Calculated properties

We ran scalar-relativistic r²SCAN on an isolated Al⁰–Cs⁰ atom pair (lowest-lying state found, unrestricted orbitals) and found that its excess of α over β electrons at an interatomic distance of 1.2 Å is 2, its excess of α over β electrons at an interatomic distance of 1.3 Å is 2, its excess of α over β electrons at an interatomic distance of 1.4 Å is 2, its excess of α over β electrons at an interatomic distance of 1.5 Å is 2, its excess of α over β electrons at an interatomic distance of 1.6 Å is 2 and its excess of α over β electrons at an interatomic distance of 1.8 Å is 2. We ran scalar-relativistic r²SCAN on an isolated pair of neutral K and Mo atoms (lowest electronic state found, spin-unrestricted) and found that its excess of α over β electrons at an interatomic distance of 2 Å is 5, its excess of α over β electrons at an interatomic distance of 2.2 Å is 5 and its excess of α over β electrons at an interatomic distance of 2.4 Å is 5. We ran scalar-relativistic Hartree-Fock on an isolated Fe⁰–Sr⁰ atom pair (lowest-lying state found, unrestricted orbitals) (remark: unlike r2SCAN's) and found that its excess of α over β electrons at an interatomic distance of 0.35 Å is 4, its excess of α over β electrons at an interatomic distance of 0.5 Å is 0.00, its excess of α over β electrons at an interatomic distance of 0.8 Å is 2, its excess of α over β electrons at an interatomic distance of 1.2 Å is 2, its excess of α over β electrons at an interatomic distance of 1.3 Å is 2 and its excess of α over β electrons at an interatomic distance of 1.4 Å is 2. When an isolated pair of neutral Si and Hf atoms (lowest electronic state found, spin-unrestricted) is calculated with scalar-relativistic ωB97M-V (remark: unlike r2SCAN's), the excess of α over β electrons at an interatomic distance of 0.5 Å is 2, the excess of α over β electrons at an interatomic distance of 1.3 Å is 0.00, the excess of α over β electrons at an interatomic distance of 1.6 Å is 0.00 and the excess of α over β electrons at an interatomic distance of 2.2 Å is 2. We ran scalar-relativistic LDA on an isolated Te⁰–Cs⁰ atom pair (lowest-lying state found, unrestricted orbitals) (remark: unlike r2SCAN's) and found that its excess of α over β electrons at an interatomic distance of 0.6 Å is 3. When an isolated Na⁰–Cu⁰ atom pair (lowest-lying state found, unrestricted orbitals) is calculated with scalar-relativistic r²SCAN, the excess of α over β electrons at an interatomic distance of 0.45 Å is 0.00, the excess of α over β electrons at an interatomic distance of 0.5 Å is 0.00, the excess of α over β electrons at an interatomic distance of 0.6 Å is 2, the excess of α over β electrons at an interatomic distance of 0.7 Å is 2, the excess of α over β electrons at an interatomic distance of 0.8 Å is 2 and the excess of α over β electrons at an interatomic distance of 1.2 Å is 0.00. When an isolated pair of neutral Co atoms (lowest electronic state found, spin-unrestricted) is calculated with scalar-relativistic PBE0 (remark: unlike r2SCAN's), the excess of α over β electrons at an interatomic distance of 1.4 Å is 2. When an isolated Ne⁰–Mg⁰ atom pair (lowest-lying state found, unrestricted orbitals) is calculated with scalar-relativistic r²SCAN, the excess of α over β electrons at an interatomic distance of 1.5 Å is 0.00, the excess of α over β electrons at an interatomic distance of 1.6 Å is 0.00, the excess of α over β electrons at an interatomic distance of 1.8 Å is 0.00, the excess of α over β electrons at an interatomic distance of 2 Å is 0.00, the excess of α over β electrons at an interatomic distance of 2.2 Å is 0.00 and the excess of α over β electrons at an interatomic distance of 2.4 Å is 0.00. When an isolated pair of neutral Ca and Rb atoms (lowest electronic state found, spin-unrestricted) is calculated with scalar-relativistic LDA (remark: unlike r2SCAN's), the excess of α over β electrons at an interatomic distance of 1 Å is 1. When an isolated Cs⁰–La⁰ atom pair (lowest-lying state found, unrestricted orbitals) is calculated with scalar-relativistic PBE0 (remark: unlike r2SCAN's), the excess of α over β electrons at an interatomic distance of 0.35 Å is 2, the excess of α over β electrons at an interatomic distance of 0.45 Å is 0.00, the excess of α over β electrons at an interatomic distance of 0.7 Å is 2, the excess of α over β electrons at an interatomic distance of 1.3 Å is 2, the excess of α over β electrons at an interatomic distance of 1.4 Å is 6 and the excess of α over β electrons at an interatomic distance of 1.6 Å is 2. We ran scalar-relativistic MP2 on an isolated Na⁰–Lu⁰ atom pair (lowest-lying state found, unrestricted orbitals) (remark: unlike r2SCAN's) and found that its excess of α over β electrons at an interatomic distance of 0.8 Å is 2, its excess of α over β electrons at an interatomic distance of 0.9 Å is 2, its excess of α over β electrons at an interatomic distance of 1 Å is 2, its excess of α over β electrons at an interatomic distance of 1.3 Å is 2 and its excess of α over β electrons at an interatomic distance of 3 Å is 0.00. When an isolated Zn⁰–Bi⁰ atom pair (lowest-lying state found, unrestricted orbitals) is calculated with scalar-relativistic r²SCAN, the excess of α over β electrons at an interatomic distance of 2.6 Å is 3 and the excess of α over β electrons at an interatomic distance of 2.8 Å is 3. When an isolated F⁰–V⁰ atom pair (lowest-lying state found, unrestricted orbitals) is calculated with scalar-relativistic ωB97M-V (remark: unlike r2SCAN's), the excess of α over β electrons at an interatomic distance of 0.125 Å is 0.00, the excess of α over β electrons at an interatomic distance of 0.15 Å is 0.00, the excess of α over β electrons at an interatomic distance of 0.5 Å is 2, the excess of α over β electrons at an interatomic distance of 1.3 Å is 2 and the excess of α over β electrons at an interatomic distance of 1.4 Å is 2. We ran scalar-relativistic LDA on an isolated Nb⁰–Rh⁰ atom pair (lowest-lying state found, unrestricted orbitals) (remark: unlike r2SCAN's) and found that its excess of α over β electrons at an interatomic distance of 0.4 Å is 0.00, its excess of α over β electrons at an interatomic distance of 0.45 Å is 2 and its excess of α over β electrons at an interatomic distance of 0.5 Å is 2. When an isolated O⁰–Zr⁰ atom pair (lowest-lying state found, unrestricted orbitals) is calculated with scalar-relativistic PBE0 (remark: unlike r2SCAN's), the excess of α over β electrons at an interatomic distance of 0.7 Å is 2, the excess of α over β electrons at an interatomic distance of 0.8 Å is 2 and the excess of α over β electrons at an interatomic distance of 1.5 Å is 0.00. We ran scalar-relativistic r²SCAN on an isolated Y⁰–Re⁰ atom pair (lowest-lying state found, unrestricted orbitals) (remark: spin-contaminated, so the true ground state's may differ) and found that its excess of α over β electrons at an interatomic distance of 2 Å is 2 and its excess of α over β electrons at an interatomic distance of 2.2 Å is 2. When an isolated Nb⁰–Pd⁰ atom pair (lowest-lying state found, unrestricted orbitals) is calculated with scalar-relativistic LDA (remark: unlike r2SCAN's), the excess of α over β electrons at an interatomic distance of 0.5 Å is 3. We ran scalar-relativistic LDA on an isolated H⁰–Cs⁰ atom pair (lowest-lying state found, unrestricted orbitals) (remark: unlike r2SCAN's) and found that its excess of α over β electrons at an interatomic distance of 0.2 Å is 0.00, its excess of α over β electrons at an interatomic distance of 0.3 Å is 0.00, its excess of α over β electrons at an interatomic distance of 0.35 Å is 0.00 and its excess of α over β electrons at an interatomic distance of 0.9 Å is 0.00. We ran scalar-relativistic CCSD(T) on an isolated pair of neutral Kr and Sr atoms (lowest electronic state found, spin-unrestricted) (remark: unlike r2SCAN's) and found that its excess of α over β electrons at an interatomic distance of 0.3 Å is 0.00 and its excess of α over β electrons at an interatomic distance of 1.3 Å is 2. We ran scalar-relativistic r²SCAN on an isolated Be⁰–Bi⁰ atom pair (lowest-lying state found, unrestricted orbitals) and found that its excess of α over β electrons at an interatomic distance of 1 Å is 1, its excess of α over β electrons at an interatomic distance of 1.1 Å is 1, its excess of α over β electrons at an interatomic distance of 1.2 Å is 1, its excess of α over β electrons at an interatomic distance of 1.3 Å is 1, its excess of α over β electrons at an interatomic distance of 1.4 Å is 1 and its excess of α over β electrons at an interatomic distance of 1.5 Å is 1. We ran scalar-relativistic CCSD(T) on an isolated pair of neutral B and P atoms (lowest electronic state found, spin-unrestricted) (remark: unlike r2SCAN's) and found that its excess of α over β electrons at an interatomic distance of 0.07 Å is 0.00. When an isolated pair of neutral Mg and Au atoms (lowest electronic state found, spin-unrestricted) is calculated with scalar-relativistic CCSD(T) (remark: unlike r2SCAN's), the excess of α over β electrons at an interatomic distance of 1.1 Å is 1. We ran scalar-relativistic Hartree-Fock on an isolated C⁰–Lu⁰ atom pair (lowest-lying state found, unrestricted orbitals) (remark: unlike r2SCAN's) and found that its excess of α over β electrons at an interatomic distance of 0.25 Å is 3 and its excess of α over β electrons at an interatomic distance of 1.6 Å is 3. When an isolated Ne⁰–Kr⁰ atom pair (lowest-lying state found, unrestricted orbitals) is calculated with scalar-relativistic r²SCAN, the excess of α over β electrons at an interatomic distance of 1 Å is 0.00, the excess of α over β electrons at an interatomic distance of 1.1 Å is 0.00, the excess of α over β electrons at an interatomic distance of 1.2 Å is 0.00, the excess of α over β electrons at an interatomic distance of 1.3 Å is 0.00, the excess of α over β electrons at an interatomic distance of 1.4 Å is 0.00 and the excess of α over β electrons at an interatomic distance of 1.5 Å is 0.00. When an isolated H⁰–Al⁰ atom pair (lowest-lying state found, unrestricted orbitals) is calculated with scalar-relativistic Hartree-Fock (remark: unlike r2SCAN's), the excess of α over β electrons at an interatomic distance of 0.6 Å is 2. When an isolated pair of neutral Al and Pd atoms (lowest electronic state found, spin-unrestricted) is calculated with scalar-relativistic r²SCAN, the excess of α over β electrons at an interatomic distance of 0.5 Å is 3, the excess of α over β electrons at an interatomic distance of 0.6 Å is 1, the excess of α over β electrons at an interatomic distance of 0.7 Å is 3, the excess of α over β electrons at an interatomic distance of 0.8 Å is 3, the excess of α over β electrons at an interatomic distance of 0.9 Å is 3 and the excess of α over β electrons at an interatomic distance of 1 Å is 1. We ran scalar-relativistic ωB97M-V on an isolated K⁰–Zr⁰ atom pair (lowest-lying state found, unrestricted orbitals) (remark: unlike r2SCAN's) and found that its excess of α over β electrons at an interatomic distance of 0.25 Å is 3, its excess of α over β electrons at an interatomic distance of 0.8 Å is 1 and its excess of α over β electrons at an interatomic distance of 1.2 Å is 3. We ran scalar-relativistic Hartree-Fock on an isolated Fe⁰–Hg⁰ atom pair (lowest-lying state found, unrestricted orbitals) (remark: unlike r2SCAN's) and found that its excess of α over β electrons at an interatomic distance of 1.4 Å is 6, its excess of α over β electrons at an interatomic distance of 1.5 Å is 6, its excess of α over β electrons at an interatomic distance of 1.6 Å is 6, its excess of α over β electrons at an interatomic distance of 1.8 Å is 6 and its excess of α over β electrons at an interatomic distance of 2 Å is 6. We ran scalar-relativistic PBE0 on an isolated P⁰–Lu⁰ atom pair (lowest-lying state found, unrestricted orbitals) (remark: unlike r2SCAN's) and found that its excess of α over β electrons at an interatomic distance of 1.2 Å is 0.00. When an isolated Sr⁰–Pd⁰ atom pair (lowest-lying state found, unrestricted orbitals) is calculated with scalar-relativistic MP2 (remark: unlike r2SCAN's), the excess of α over β electrons at an interatomic distance of 0.45 Å is 2 and the excess of α over β electrons at an interatomic distance of 0.6 Å is 0.00. We ran scalar-relativistic r²SCAN on an isolated Sc⁰–Se⁰ atom pair (lowest-lying state found, unrestricted orbitals) and found that its excess of α over β electrons at an interatomic distance of 1.2 Å is 3, its excess of α over β electrons at an interatomic distance of 1.3 Å is 3, its excess of α over β electrons at an interatomic distance of 1.4 Å is 3, its excess of α over β electrons at an interatomic distance of 1.5 Å is 1, its excess of α over β electrons at an interatomic distance of 1.6 Å is 1 and its excess of α over β electrons at an interatomic distance of 1.8 Å is 1. We ran scalar-relativistic PBE0 on an isolated pair of neutral Cu and Cs atoms (lowest electronic state found, spin-unrestricted) (remark: unlike r2SCAN's) and found that its excess of α over β electrons at an interatomic distance of 0.6 Å is 2.